Computed values

With vdW-DF-cx, we obtain for Ge4Ga4Bi4Se3S (space group P3m1, no. 156) (remark: doubtful: it includes the strain energy of another functional's geometry) an energy of mixing from GeGaBiSe and GeGaBiS in the P3m1 structure of -0.738 meV/atom.